First-principles data

Within HSE06, YPt5Sb (space group P4/mmm) is found to have a theoretical electronic band gap Eg with SOC included of 0.00 eV.
Zr5Co4Pt (space group P4/mmm) was studied in r2SCAN, where its theoretical electronic band gap Eg with SOC included equals 0.00 eV.
Ag2CuUCl8 (space group P2/m) was studied in r2SCAN+rVV10, where its theoretical electronic band gap Eg with SOC included equals 0.00 eV.
Within r2SCAN+rVV10, In2Sn2S3 (space group C2/c) is found to have a theoretical electronic band gap Eg with SOC included of 0.00 eV.
Within HSE06, NaTlN (space group C2/m) is found to have a theoretical electronic band gap Eg with SOC included of 0.00 eV.
Within r2SCAN, Hf2TiNbN (space group P4/mmm) is found to have a theoretical electronic band gap Eg with SOC included of 0.00 eV.
Sc7Rh2Te2 (space group Imm2) was studied in r2SCAN, where its theoretical electronic band gap Eg with SOC included equals 0.00 eV.
Within r2SCAN, Ti5Re4Rh (space group P4/mmm) is found to have a theoretical electronic band gap Eg with SOC included of 0.00 eV.
Ca6PtAg (space group Amm2) was studied in r2SCAN, where its theoretical electronic band gap Eg with SOC included equals 0.00 eV.
LuAu4 (space group I4/m) was studied in r2SCAN, where its theoretical electronic band gap Eg with SOC included equals 0.00 eV.
Sr4AuN (space group I41/a) was studied in r2SCAN, where its theoretical electronic band gap Eg with SOC included equals 0.00 eV.
Within HSE06, HgTl2S (space group R3m) is found to have a theoretical electronic band gap Eg with SOC included of 0.00 eV.
Hf3PdZn2 (space group P4mm) was studied in r2SCAN, where its theoretical electronic band gap Eg with SOC included equals 0.00 eV.
Within r2SCAN, Ta5Ga4 (space group P63/mcm) is found to have a theoretical electronic band gap Eg with SOC included of 0.00 eV.
AuGaSn (space group Cmc21) was studied in r2SCAN, where its theoretical electronic band gap Eg with SOC included equals 0.00 eV.
ThMgPd2Ge2 (space group P-3m1) was studied in r2SCAN, where its theoretical electronic band gap Eg with SOC included equals 0.00 eV.